DFT results

Within DFT (r2SCAN), Si_In with added H near the a-HfO2/a-In2O3 interface (3.1 angstroms inside the In2O3 (amorphous) from interface 1) (remark: one site in one model; shallow levels aren't counted; includes a wider rearrangement of the stack) is found to have a stable charge with the Fermi level at the VBM of amorphous In2O3 of 4 e and a stable charge with the Fermi level at the CBM of amorphous In2O3 of 2 e.